Calculated properties

## orthorhombic La₂Sb (space group Pnma, orthorhombic)
DFT (PBEsol) results
remark: doubtful: it relaxed to a cell whose proportions differ from the given one's by over 8%
density of states within about 0.4 eV of the Fermi level: 1.117 states/eV per atom

## tetragonal AlPt₃ (space group P4/mbm, tetragonal), aluminum-site zirconium, 1 out of 8
mBEEF results
density of states within about 0.4 eV of the Fermi level: 0.527 states/eV per atom

## VSn3S4Te4 (space group P3m1), As substituting for S (site 4 of 4), 1 in 12
rVV10 results
remark: doubtful: the cells may differ in a second way, such as a distortion that only some of them made, so their differences needn't come from the stated change
density of states within about 0.4 eV of the Fermi level: 0.562 states/eV per atom
spin polarisation near the Fermi level: 22.23 %
net spin moment of the cell: 3.58 μB
largest spin moment on one atom: 1.379 μB

## hexagonal Co₁₁Ir (space group P6̄m2, hexagonal)
MACE-MPA-0 (machine-learned potential) results
shear modulus (Hill average): 97.54 GPa
Young's modulus (Hill average): 253.2 GPa
elastic constant C11: 359.2 GPa
elastic constant C12: 155.0 GPa
elastic constant C13: 114.9 GPa
elastic constant C33: 391.1 GPa

## tetragonal CoO₆Sr₂Tc (100) (space group I4/m, tetragonal), 10.9 Å thick film
HISS results
remark: not the ground state; doubtful: this k-mesh is coarse for a metal
electron affinity: 4.27 eV

## tetragonal Ag₃PtZn₄ (110) (space group P4/mmm, tetragonal), 10.2 Å thick film
optPBE-vdW results
remark: doubtful: it includes the strain energy of another functional's geometry
surface energy: 1.03 J/m2

## Sc2RuBi (space group P4/mmm), (110) surface, 4.6 Å film
r2SCAN+SOC results
surface energy: 1.13 J/m2

## hexagonal CsS₂Yb (space group P6₃/mmc, hexagonal), sulfur-site phosphorus, 1 out of 16
r2SCAN+SOC results
density of states within about 0.4 eV of the Fermi level: 2.275 states/eV per atom